Simulation summary

Calculations on a free-standing 0.81 nm thick (101) film of Al3Hf (I4/mmm) (D022 structure, 9 atomic layers, both faces Al-terminated and cut 0.90 Å above the next Al layer, 300 K, current along [1-1-1]) with PBEsol + non-self-consistent spin-orbit coupling on rescaled r²SCAN geometries (remark: not checked against measurements; partly reconstructed from the ideal cut) yield a ballistic conductance per unit width for a Fermi level shift of -0.2 eV of 4.52 G₀/nm, a ballistic conductance per unit width for a Fermi level shift of -0.1 eV of 3.83 G₀/nm, a ballistic conductance per unit width for a Fermi level shift of +0.1 eV of 3.39 G₀/nm and a ballistic conductance per unit width for a Fermi level shift of +0.2 eV of 3.59 G₀/nm. Calculations on a self-supporting film (orientation (111), thickness 1.19 nm) of cubic gold (Fm3̄m) (slab of 5 atomic layers, ordered O adlayer (6.8 atoms/nm²) on the top surface, 300 K, transport along [101̄]) with PBEsol + non-self-consistent spin-orbit coupling on rescaled r²SCAN geometries (remark: not checked against measurements; partly reconstructed from the ideal cut) yield a ballistic electrical conductance per unit transverse length of 8.71 G₀/nm, a Sharvin conductance per unit area of 0.573 ×10¹⁵ S/m², a (G_bal/A)/(G_bal/A)_bulk of 0.625, a conductivity relative to bulk at the same constant relaxation time of 0.464 and a ballistic conductance ratio G/G_clean (same crystallographic direction) of 0.604. Calculations on a self-supporting film (orientation (100), thickness 1.7 nm) of cubic purple gold (Fm3̄m) (11 atomic layers, Al-terminated on both sides, T = 300 K, transport along [001]) with RPBE on rescaled r²SCAN geometries (remark: not checked against measurements) yield a ballistic electrical conductance per unit transverse length of 17.8 G₀/nm, a Sharvin conductance per unit area of 0.800 ×10¹⁵ S/m², a (G_bal/A)/(G_bal/A)_bulk of 1.10 and a conductivity relative to bulk at the same constant relaxation time of 0.836. With RPBE on rescaled PBEsol geometries, we obtain for a self-supporting film (orientation (111), thickness 0.68 nm) of cubic platinum (Fm3̄m) (slab of 3 atomic layers, ordered H adlayer (7.5 atoms/nm²) on the top surface, 300 K, transport along [12̄1]) (remark: not checked against measurements) a ballistic electrical conductance per unit transverse length of 13.3 G₀/nm, a Sharvin conductance per unit area of 1.49 ×10¹⁵ S/m², a (G_bal/A)/(G_bal/A)_bulk of 0.728, a conductivity relative to bulk at the same constant relaxation time of 0.624 and a ballistic conductance ratio G/G_clean (same crystallographic direction) of 0.866.